First-principles data

Formula; Symmetry; System; Method; Remark; Result
monoclinic ZrO2; P21/c; C on O's site, on the O site with 4 Zr neighbours at a mean 2.21 Å, net spin 1 μB at charge -1 and 0 μB at charge -2; HISS; "one charge is never the lowest (negative U); the host also self-traps holes; such values missed their lab check"; emission linewidth at 0 K for hole capture by the -2 charge state 0.54 eV
otherwise H-covered Si(001)-2×1; -; band of the antisymmetric Si-H stretch of SiH3 bonded to Si (2 modes per cell) at the reacting site after the step SiH3CH3(g) → SiH3* + CH3* (at the two atoms of one dimer (bare Si and bare Si)), 2.4 nm² cell; rev-vdW-DF2; "not checked against measurements; the product may have lower forms"; infrared intensity per cell for polarization perpendicular to the surface 1.5 km/mol
hydroxylated (111)-oriented MgO slab with 13.1 bridged OH groups per nm²; -; "F atom (bonded to W; one of 6 alike) of intact adsorbed WF6, coverage 1.09 per nm²"; r2SCAN on r2SCAN+rVV10 geometries; "at best metastable, as a reacted form is lower; a bond of the surface opens; less sure, as electrons probably drifted into a level that the hole pulls down"; "F Bader charge (core-hole state, incl. hole charge) 0.06 e; ΔN_Bader of the adsorbate (core-hole state minus ground state, overestimates charge transfer) 0.31"
rock salt AlN with In on 16.7% of the cation sites and Gd on 16.7% of the cation sites; -; stress-free, one quasi-random Al32In8Gd8N48 cell; PBEsol; "the same calculation in HSE06 missed its lab check; 4f levels left out"; calculated E_gap (counting any defect levels) 2.13 eV
amorphous In-Ga-Zn-O (In:Ga:Zn = 4:1:1); -; "In atom (with a share of the trapped electrons; neighbours O at 2.10, 2.14 and 2.15 Å; nearest metal Zn at 2.63 Å; 2.47 Å from the defect) at interstitial H (charge -1; as a hydroxyl; nearest metals Zn at 2.4 Å, In at 2.5 Å, Zn at 2.7 Å, In at 2.8 Å and In at 3.0 Å)"; LAK ΔSCF on r2SCAN geometries; "not checked against measurements; a learned potential made the glass; it may ionize in a larger cell; metals trap two of the electrons, and in HSE06 such forms are almost never as stable as charge +1; without the cell's charged background, about 0.2 eV higher per unit of positive charge"; In 3d XPS binding energy shift vs. the mean over In atoms in the defect-free film -0.69 eV
clean β-Ga2O3(010) surface; -; "C atom (in C6H16NSi; bonded to H, N and 2 C; C-N 1.52 Å, C-C 1.53 Å) of reacted SiH3(NiPr2) (split into C6H16NSi (on Ga and O) and H (on Ga)), coverage 0.73 per nm²"; HSE06 ΔSCF on r2SCAN+rVV10 geometries; "not checked against measurements; the surface is metastable, as it has a lower form; other products may be lower"; core-level C 1s binding-energy shift (relative to C bonded to H, N and 2 C in gaseous SiH3(NiPr2)) 0.38 eV
B substituting for Si at the coincidence interface of Si-terminated NiSi2(111) with Ta-terminated WC-type TaN(0001); -; one solute atom per 0.88 nm², matched at 7:12 surface cells, rotated by 10.9°, TaN strained by -1% and -1%; RPBE; "the same calculation in r2SCAN missed its lab check; an idealized interface, with no sites tried inside the TaN; the conductor would break within itself first"; Rice-Wang change in cleavage work per impurity atom (negative when embrittling), impurity left on the TaN side of the cleaved interface 0.17 eV
Q³ α-cristobalite SiO2(101) surface (4.9 SiOH nm⁻²); -; "band of the bend of OH bonded to Si (mixed with the Si-O stretch of OH bonded to Si; 2 modes per cell) at the reacting site after the step O-MoCl4* + H2O → O-MoCl3(OH)* + HCl (earlier: MoCl5 binds at O-H and loses Cl as HCl), 1.6 nm² cell"; r2SCAN+rVV10; "such values missed their lab check in r2SCAN+rVV10; the product may have lower forms"; "lower end of the band's harmonic frequency range 991 cm⁻¹; ω_harm (highest mode of the band) 1024 cm⁻¹"
polar orthorhombic (Pca21) HfO2 with N on 3.12% of the anion sites and compensating vacancies on 1.56% of the O sites; -; (001) film at 0% biaxial strain, Hf32O61N2 cell; HSE06 on r2SCAN+rVV10 geometries; not checked against measurements; calculated E_gap (counting any defect levels) 4.80 eV
the reaction SiH3CH3* → CH3* + SiH3* on Ni-terminated δ-Ni2Si(100) (axes b < a < c) precovered with 2.9 CH2CHCH2 per nm²; -; 1.05 nm² cell; RPBE//rev-vdW-DF2; "the barrier may be too high, as the path starts above the reactants' lowest state; the layer rearranges into a higher form than its reference, and a lower one may exist; an earlier saddle may be higher; the clean surface's value is doubtful"; ETS(covered) − ETS(clean), both relative to the gas phase 1.24 eV
amorphous InGaO_x (In/Ga = 2/1); -; O atom (bonded to 4 In at 2.06 to 2.22 Å), defect-free, quenched sample 4; r2SCAN with semicore states; "such values missed their lab check; a learned potential made the glass"; ¹⁷O NMR quadrupolar coupling parameter C_Q 2.41 MHz
rutile GeO2; P42/mnm; Al on Ge's site next to Ga on Ge's site, in its lowest form at each charge; HSE06; "the supercell may bias an open shell's anisotropy; not checked against measurements"; "formation energy sensitivity to equibiaxial tensile strain in the (001) plane for the defect with charge 0, ∂E_form/∂ε -68 meV/%; formation energy change per unit tensile strain under [100] uniaxial stress, defect charge 0 -19 meV/%"
MgZnO2; Pmc21; B on O's site, an ordered alloy, on the 2a site with 2 Mg + 2 Zn neighbours at a mean 1.98 Å; HSE06; -; "r_min(B–O), charge state q = +1 1.37 Å; displacement of B from the lattice site in charge state +1 2.42 Å"
the gas-phase protolysis SiH(CH3)3 + HBr → SiBr(CH3)3 + H2; -; -; PBE0-D3(BJ)//ωB97X-D3(BJ); the same calculation in ωB97M-V missed its lab check on activation energies; enthalpy of the singlet transition state relative to the separated reactants at 298 K 101.9 kJ/mol
amorphous In-Ga oxide (In:Ga = 1:2); -; Ga atom (bonded to 4 O at 1.81 to 1.89 Å), defect-free, quenched sample 7; r2SCAN with semicore states; "such values missed their lab check; a learned potential made the glass"; ⁷¹Ga quadrupole coupling constant (C_Q) 21.8 MHz
B1 N1; P63mc; wurtzite structure, in shear on (0001) along [2-1-10], other stresses relaxed; r²SCAN; -; stiffness of the softest long-wavelength acoustic mode at a shear strain of 28% 23.7 GPa
a-InGaZnO4 (low density, 4.75 g/cc); -; metal atom (of those within 4 Å) whose 1s level changes most at an O vacancy (charge +2); r²SCAN; "such values missed their lab check, which had only other elements; a learned potential made the glass; some sites aren't minima in HSE06; some sites include a lasting rearrangement of the glass"; "average absolute ¹¹⁵In quadrupole coupling constant C_Q over 14 sites occupied by In 333 MHz; ¹¹⁵In C_Q magnitude (min. of 14 In sites) 174 MHz; max. absolute ¹¹⁵In QCC (C_Q, 14 In sites) 610 MHz; 1σ dispersion in the magnitude of C_Q (e²qQ/h) for ¹¹⁵In over 14 indium sites 117 MHz; average absolute ¹¹⁵In quadrupole coupling constant C_Q for the 4 sites where In is bonded to 5 O 221 MHz"
(0001)-oriented wurtzite ZnO between short-circuited nitrogen-terminated VN(111) electrodes; -; 8 cation planes thick, rock-salt VN strained to fit the film, abrupt single-domain model; r2SCAN+rVV10; "not checked against measurements; an electrode reconstructed; a band edge is near the Fermi level in r2SCAN+rVV10, so carriers may spill into the film"; out-of-plane electric field Ez inside the film (negative if antiparallel to P) -4.1 MV/cm
beta-Si3N4; P63/m; interstitial oxygen atom next to an interstitial oxygen atom (O_i–O_i), net spin 0 μB at charge 0 and 1 μB at charge -1, in a metastable form at charge 0; DD-r2SCAN; such values missed their lab check; "vertical luminescence energy for conduction-band electron capture, initial defect charge 0 3.57 eV; E_abs for electron photoemission to the conduction band from q = -1 (vertical) 6.09 eV; vertical photoluminescence energy for hole capture at charge -1 0.86 eV; vertical hole photoionization energy of the defect in charge state 0 3.38 eV"
cluster of 4 indium atoms on an octahedrally coordinated (1T) PtSe2 monolayer; -; unreacted with the surface; PBEsol; the same calculation in r2SCAN+rVV10 missed its lab check; heaped or upright minus flat-lying energy difference 0.55 eV
InAlP2 (P-4m2) with Be on 3.12% of the In sites (3.4×10²⁰ cm⁻³); -; ordered alloy, periodic array of neutral dopants, at the undoped r2SCAN lattice, no spin-orbit coupling; TASK on r2SCAN geometries; not checked against measurements; "Fermi level depth below the valence band maximum (undoped host, rigid-band approximation, same hole concentration) 0.155 eV; DOS at the Fermi level in the rigid-band approximation (undoped host, same hole density) 4.1e+21 per eV per cm³"
HCOOH on a-HfO2 with 6.7 F per nm²; -; coverage 0.84 per nm², reacted: split into CHO2 (on Hf) and H (on O), 1 O-H bond opened; rev-vdW-DF2//r2SCAN+rVV10; "not checked against measurements; one small patch, and a learned potential made the glass; the surface is metastable, as it has a lower form; other products may be lower"; E_ads for reactive adsorption from the gas phase (negative if exothermic) -1.45 eV
ZrO2 (polar orthorhombic, No. 29) doped with Sr and Nb on 6.25% and 12.5% of the cation sites respectively; -; stress-free, one quasi-random Zr26Nb4Sr2O64 cell; PBEsol; not checked against measurements; "a-axis lattice parameter 5.269 Å; unit-cell edge b 5.061 Å; c-axis lattice constant 5.110 Å"
amorphous In-Ga-Zn-O (In:Ga:Zn = 1:4:1); -; "O atom (bonded to 1 In and 3 Ga; 2.77 Å from the defect) at an O vacancy holding two H (charge +2; as one H on metal and a hydroxyl; the missing O was bonded to 3 Ga and 1 Zn; nearest metals Ga at 1.8 Å, Ga at 2.0 Å, Ga at 2.4 Å, Zn at 2.7 Å and Ga at 3.5 Å)"; r²SCAN; "such values missed their lab check; a learned potential made the glass"; "¹⁷O NMR quadrupolar coupling parameter C_Q 3.72 MHz; ηQ 0.69"
OH-terminated anatase TiO2(001) (4.7 terminal OH nm⁻²); -; "O atom (in C2H7O3Ti; bonded to C and Ti, and to Ti of the surface) of the adsorbed product of the step O-Ti(OMe)3* + H2O → O-Ti(OH)(OMe)2* + MeOH (earlier: Ti(OMe)4 monomer binds at O-H and loses OMe as MeOH), coverage 0.78 per nm²"; r2SCAN on r2SCAN+rVV10 geometries; "the real surface's full reconstruction is left out; the product may have lower forms"; "Bader charge on O in the ground state -1.19 e; O Bader charge (core-hole state, incl. hole charge) -0.73 e; ΔN_Bader of the adsorbate (core-hole state minus ground state, overestimates charge transfer) 0.28"
shorted metal-ferroelectric-metal structure of Pca2_1 Hf0.5Zr0.5O2(001) with Ti-terminated TiN(111) as top and bottom electrodes; -; 8 cation planes thick, ordered alloy, rock-salt TiN strained to fit the film, abrupt single-domain model, polarization counted from cubic fluorite, with 1/6 O removed for each outermost cation at its top interface; LDA on r2SCAN+rVV10 geometries; "not checked against measurements; a band edge is near the Fermi level in r2SCAN+rVV10, so carriers may spill into the film; electrons in the film probably pin an interface's barrier"; change in mean electron barrier of both interfaces on polarization reversal (Pup − P_down) -0.04 eV
bare Ir(111); -; gain peak (mostly the antisymmetric deformation of CH3 bonded to Pt) in the infrared difference spectrum (after less before, reacting groups only, field normal to the surface, 20 cm-1 line width) of the step Pt(MeCp)Me3 → C9H15Pt* + H* (Pt(MeCp)Me3 dissociates at a C-H bond of the ring's methyl), 1.0 nm² cell; r2SCAN+rVV10; "not checked against measurements; the product may have lower forms"; height-matched single-line IR intensity gained per simulation cell 5.2 km/mol
a single Hf adatom on Ru(0001), with a full layer of H in fcc hollows; -; -; r2SCAN+rVV10; "this method missed its lab check on barriers; the adatom is metastable, as it's lower once it enters or rearranges the surface; it may sink or react before it hops"; lowest hopping diffusion barrier 0.529 eV
sinoite (Si2N2O); -; interstitial chromium (Cr_i) diffusion, path: the lowest for long-range travel along one line, charge +2; r²SCAN; "a rival form or path lies close; not checked against measurements"; pressure derivative of the migration barrier, dE_m/dP 0.1 Å³
surface reaction CH3NC(CH3)NCH2* → CH3NC(CH2)NCH2* + H* over η2-CuAl(001) (Al/Cu termination, b < c < a setting); -; -; optB88-vdW//rev-vdW-DF2; not checked against measurements; surface reaction energy ΔE, each adsorbate in its own cell 0.72 eV
reaction AlH(CH3)2* → AlH(CH3)* + CH3* on the Al/Ir termination of IrAl(110) precovered by CH2CHCH2 at 2.9 per nm²; -; 1.02 nm² cell; rev-vdW-DF2; "this method missed its lab check on clean surfaces' barriers; the barrier may be far too high, as the path may not begin at the reactant's lowest pose"; "forward barrier Ea,fwd, referenced to the adsorbed reactant 1.18 eV; transition-state level on the energy profile, with the gas-phase reactant as zero -1.67 eV; ETS(covered) − ETS(clean), both relative to the gas phase 0.82 eV"
amorphous InGaO_x (In/Ga = 1/1); -; "O atom (bonded to 1 In and 2 Ga; 3.61 Å from the defect) at an O vacancy holding one H (charge +1; as H on metal; the missing O was bonded to 1 In and 2 Ga; nearest metals Ga at 1.9 Å, In at 2.2 Å, Ga at 2.4 Å, Ga at 2.9 Å and Ga at 3.5 Å)"; r²SCAN; "such values missed their lab check; a learned potential made the glass"; "¹⁷O NMR quadrupolar coupling parameter C_Q 5.08 MHz; ηQ 0.33"